DFT results

formula, space group, functional, remark, result
SiBr4, I-42m, LDA, -, lowest optical phonon at the zone centre (negative if imaginary) 40.09 cm⁻¹
Ba₂Cu₂In, Immm, HSE, doubtful: this method may have relaxed the cell to another structure than the given one, formation energy -0.19 eV per atom